DFT results

| formula | space group | functional | unit-cell parameter a [Å] |
|---|---|---|---|
| Heusler SnTiRu₂ | Fm-3m, cubic | PBE0 | 6.223 |